compound, symmetry, case, functional, remark, Y–C stretching force constant for the nearest C atom [eV/Å²], bond-stretching force constant between yttrium and its 2nd closest carbon atom [eV/Å²], Y–C stretching force constant for the 3rd nearest C atom [eV/Å²], Y–C stretching force constant for the 4th nearest C atom [eV/Å²]
carbon (C), "Fd-3m, cubic", "substitutional Y dopant (Y(C)), electrically neutral, paramagnetic with 1 unpaired e⁻", GGA-PBEsol, "from a small supercell, whose images affect the defect strongly; rough, as an atom is too loosely held to be harmonic; rough, as its distortion may be an artifact of one k-point", 29.4, 25.0, 28.0, 20.7